Calculated properties

Compound & Symmetry & Functional & Remark & E_f [eV/atom] \\
\hline
CdZn2Sc2O6 & R3m & DFT (PBEsol) & doubtful: it includes the strain energy of another functional's geometry & -2.3 \\